Computed values

Task: estimate the HSE06 result for a Cr-on-La substitution (Cr_La) in hexagonal La₂O₃ (space group P-3m1) (charge 0, spin 3/2, about Cs symmetry, nucleus: La with 7 O at 2.36 to 2.80 Å, 3.97 Å from the atom with the most spin, mean of 2 alike) (remark: hardly checked against measurements for such a metal; the isotropic part lacks core polarization).
Answer: isotropic ¹³⁹La hyperfine coupling a 4.73 MHz and axial ¹³⁹La hyperfine coupling b (A∥ = a + 2b) 0.46 MHz